First-principles data

Q: What does DFT (r2SCAN) give for NiFe [C2]?
A: The density of states within about 0.2 eV of the Fermi level is 0.486 states/eV per atom, the spin polarisation near the Fermi level is -47.25 % and the largest spin moment on one atom is 2.944 μB.
As measured, Fe0.5Ni0.5 (alloy, Fm-3m) has an ordered moment of 2.54 μB (single crystal, for Fe, 300 K, disordered, neutron scattering).